DFT results

[GGA-PBEsol] cesium tetrafluoroantimonate (CsSbF4) (C2): computed E_gap = 4.29 eV
[PBEsol+DMFT] Mg3HfRh8 (P3m1): largest lasting magnetic moment of any d shell in the paramagnetic regime = 0.080 μ_B, largest equal-time local magnetic moment of any d shell = 1.241 μ_B, quasiparticle mass enhancement 1/Z = 1.146
[HSE] La5TiSe4 (I4/m): E_form = -1.55 eV atom⁻¹
[r²SCAN] Pb5CdSeTe5 (P3m1): hole effective mass (harmonic mean over directions) = 0.207 m₀
[TASK] FrCrSe2 (R-3m): electron effective mass = 0.38 m₀
[rVV10] GeF4 (C2/c), +3% biaxial strain in the (010) plane, other dimensions held: electron effective mass = 0.74 m₀
[GGA-PBEsol] Sc2Nb2O7 (Fd-3m): density of states N(E) averaged over approximately E_F ± 0.4 eV = 0.344 states/eV per atom
[HSE06+BSE] calcium disulfate (CaS2O7) (P-1): binding energy E_b of the lowest-energy direct exciton = 2.736 eV, lowest bright exciton energy = 6.035 eV, n(589 nm) with excitonic effects = 1.553
[HISS] ZrPdSi (Pnma), +1.5% biaxial strain in the (001) plane: computed E_gap = 0.00 eV
[OFR2] LaPdAl (C2/m) (remark: doubtful: it includes the strain energy of another functional's geometry): E_form = -0.77 eV atom⁻¹
[r²SCAN] Ta6Mo (I4/mmm), at 3 GPa: unit-cell parameter a = 3.253 angstrom, unit-cell parameter c = 23.11 angstrom, crystal density = 16.05 g/cm3, mean NN distance = 2.815 angstrom, minimum distance from Ta to its nearest neighbors = 2.780 angstrom, longest Ta bond length in the first coordination shell = 3.383 angstrom
[r²SCAN] DyCu3B2 (P6/mmm): spin polarisation of the electronic states near the Fermi level = -41.64 %, largest atomic spin magnetic moment = 4.921 μ_B
[HISS] triiron boride (Fe3B) (Pnma), (010) biaxial strain, ε = +1%: density of states N(E) averaged over approximately E_F ± 0.4 eV = 0.221 states/eV per atom, spin polarisation of the electronic states near the Fermi level = -13.56 %, largest atomic spin magnetic moment = 3.002 μ_B
[GGA-PBEsol] Mn5Sn6 (Immm) (remark: not the ground state): V/N = 18.1 Å³ per atom
[AM05] ScNi2Ga7 (I4/mmm) (remark: doubtful: it includes the strain energy of another functional's geometry): E_form = -0.46 eV atom⁻¹
[GGA-PBEsol] cubic Laves phase Au2Pb, -1.5% biaxial strain in (001), no Poisson relaxation: lowest q = 0 optical phonon frequency ν_opt (minus sign if imaginary) = -32.62 cm^-1
[PET-MAD-S 1.6+D3(BJ) (machine-learned potential)] BaLuAuS2Te (Cmcm): V/N = 26.7 Å³ per atom
[GGA-PBEsol] Sc2FeGaC (P4/mmm): computed E_gap = 0.00 eV
[SevenNet-0 (machine-learned potential)] BeCdZn2TeSe3 (Pm): K_0 = 53 GPa
[GGA-PBEsol] ordered Hf1.5Zr0.5As2O (Amm2): E_form = -1.38 eV atom⁻¹
[optB88-vdW] TaVSi6C8 (Pm), +1.5% [100] uniaxial strain: magnetic moment = 0.06 μB/atom
[DFT-LDA] Ti2ZrCo3 (P4/mmm): K_0 = 197 GPa
[PET-OMat-S (machine-learned potential)] NaSbTe2 (P1), ordered, space group P1, 58% unlike pairs: modulus of rigidity (Hill average) = 10.92 GPa, polycrystalline Young's modulus (Hill) = 26.97 GPa, maximum zone-centre vibrational frequency of the computational cell = 171.7 cm^-1, ΔE vs. C2/c order = 9.412 meV per atom, ν_H = 0.235, polycrystalline longitudinal elastic wave velocity v_l = 2.521 km s⁻¹
[HSE03] U2W (I4/mmm): V/N = 18.6 Å³ per atom
[PET-OMAD-S (machine-learned potential)] Ge4SeTe3 (Cm): V/N = 25.1 Å³ per atom
[AK13] ZrSn2S3Se3 (Cm): electron effective mass = 1.12 m₀
[r²SCAN] Pd5Ni2Sb (I4/mmm): density of states N(E) averaged over approximately E_F ± 0.2 eV = 0.874 states/eV per atom, spin polarisation of the electronic states near the Fermi level = -50.59 %, largest atomic spin magnetic moment = 0.932 μ_B
[OFR2] MgCd3Zn6S10 (Pm) (remark: doubtful: it includes the strain energy of another functional's geometry): E_form = -0.88 eV atom⁻¹
[HSE] SrMgSi (Pnma), +2% uniaxial strain along [100]: V/N = 25.6 Å³ per atom
[GGA-PBEsol] Ce2PdIn8 (P4/mmm): magnetic moment = 0.11 μB/atom
[PET-OMAD-S (machine-learned potential)] In4Ga2P3As3 (P3m1): V/N = 25.0 Å³ per atom
[r²SCAN+D3(BJ)] CFN (I4mm): electron effective mass = 0.77 m₀